First-principles data

crystal, space group, system, method, surface energy per unit area [J m⁻²], experimental value
M-gadolinium niobate, -, "(11-1)-oriented surface, terminated by O over Gd", r²SCAN, 1.23, -
hexagonal AuYSi, No. 194, "(10-10)-oriented surface, terminated by half a layer of Y over AuSi", r²SCAN, 1.72, -
orthorhombic RhBi3O7, No. 20, "(110)-oriented surface, terminated by 2 Bi over 2 O", r²SCAN, 0.71, -
cubic AlOs, No. 221, "(111)-oriented surface, terminated by half a layer of Os over Al", r²SCAN, 2.69, -
LuNb6Cl18, R-3, "(10-14) surface, ending in Cl over Cl, Cl, Cl, Nb and Cl", r2SCAN+rVV10, 0.40, -
BaLa2CoS5, I4/mcm, "(102) surface, ending in La over S", r²SCAN, 0.69, -
cubic Laves phase Al2Lu, No. 227, "(100)-oriented surface, terminated by half a layer of Lu over 2 Al", r²SCAN, 1.57, -
anti-CdI2-type dititanium oxide, -, "(01-11)-oriented surface, terminated by Ti over O", r²SCAN, 1.82, -
fcc lead, -, "(111)-oriented surface, terminated by Pb over Pb", r²SCAN, 0.32, "Pb (fcc, Fm-3m): mean surface energy = 0.61 J/m² (best value, extrapolated to 0 K)"
triclinic C7H7LaN2O8, No. 2, "(11-2)-oriented surface, terminated by H (out of H2O2) over HO (out of H2O), H (out of H2O), H, HO2 (out of H2O2) and H", r2SCAN+rVV10, 0.33, -
tetragonal ordered Sr0.5Ca0.5GaN, No. 99, "(110)-oriented surface, terminated by SrCaGa2N2 over SrCaGa2N2", r²SCAN, 0.52, -
Zr4C3N, Pm-3m, "(110) surface, ending in half a plane of Zr2C2 over Zr2CN", r²SCAN, 2.41, -
tetragonal AuAg2SiS4, No. 121, "(110)-oriented surface, terminated by half a layer of Ag over S", r²SCAN, 0.34, -
triclinic ordered Hf0.25Ti0.75O2, No. 2, "(10-2)-oriented surface, terminated by HfTiO6 over 2 Ti", r²SCAN, 1.22, -
monoclinic RhMgLa2O6, No. 14, "(111)-oriented surface, terminated by 4 O over O", r²SCAN, 1.37, -
tetragonal CuAgPSe4, No. 82, "(100)-oriented surface, terminated by Se over Se and AgCuP", r2SCAN+rVV10, 0.28, -